Calculated properties

MgSiO$_3$ ilmenite, substitutional zinc impurity at the magnesium site, 1 out of 8
functional: DFT (r2SCAN)
a-axis length: 4.733 Å
unit-cell parameter c: 13.59 Å
average distance from the impurity site to the 6 nearest atoms: 2.120 Å
relative change in mean atomic volume: 0.307 %

WTiSiC3 (P3m1), N substituting for C (next to 1 Ti and 3 W), 1 in 12
functional: DFT (r2SCAN)
a-axis length: 3.157 Å
unit-cell parameter c: 8.328 Å
average distance from the impurity site to the 4 nearest atoms: 2.013 Å
relative change in mean atomic volume: -0.989 %

Sr5Si2As (Fmmm)
functional: DFT (r2SCAN)
a-axis length: 11.50 Å
b-axis lattice constant: 11.51 Å
unit-cell parameter c: 15.31 Å

GdCuO$_2$ (No. 166)
functional: DFT-PBEsol
a-axis length: 3.590 Å
unit-cell parameter c: 16.88 Å
ρ: 6.686 g/cc
average nearest-neighbour interatomic distance: 1.923 Å
closest atom–atom distance: 1.795 Å